Computed values

monoclinic Sr3Ca5N4Se (space group Cm)
functional: HSE06
ρ_calc: 3.126 g cm⁻³
mean NN distance: 2.496 angstrom
lattice constant a: 12.72 angstrom
cell parameter along the b axis: 8.081 angstrom
unit-cell edge length c: 7.621 angstrom
β (conventional cell): 125.8 degrees

orthorhombic gallium aluminum nitride (GaAl4N5) (space group Immm), under 9 GPa pressure
functional: r²SCAN
lowest Γ-point phonon frequency excluding acoustic modes (imaginary reported as negative): 174.3 cm⁻¹
orientation-averaged phonon thermal conductivity at 300 K: 41.55 W/(m K)
orientation-averaged phonon thermal conductivity at 300 K for isotopically pure material: 41.89 W/(m K)

Ca4SeS2Te (space group Pmmm)
functional: HSE06
calculated bandgap: 2.73 eV

orthorhombic NbNi2 intermetallic (space group Cmcm), -0.8% biaxial strain parallel to (001)
functional: PBEsol
atomic volume: 12.7 Å³/atom